[r²SCAN] nickel zinc germanide Ni4Zn3Ge (Im-3m), (211) facet, spin-restricted: surface energy = 1.6 J m⁻²
[r²SCAN] Zn4Ti3Ge3O16 (P-1), (010) surface: surface energy = 1.1 J m⁻²
[r²SCAN] Cs3K3Ge4O (P63mc), (11-20) facet: surface energy = 0.2 J m⁻²
[r²SCAN] BaBiSbO6 (P312), (10-12) facet: surface energy = 0.8 J m⁻²